Calculated properties

Compound  Space group  System  Functional  Remark  Isotropic hyperfine coupling constant of ¹⁷⁷Hf [MHz]  ¹⁷⁷Hf anisotropic hyperfine parameter b (A∥ = a + 2b) [MHz]
HfO2  Pca21  Ti on Hf's site, charge -1, spin 1/2, about C1 symmetry, nucleus: Hf with 7 O at 2.05 to 2.27 Å, 3.54 Å from the atom with the most spin  PBEsol on HSE06 geometries  hardly checked against measurements for such a metal; the electron may be partly the host's own; the isotropic part lacks core polarization  5.78  0.21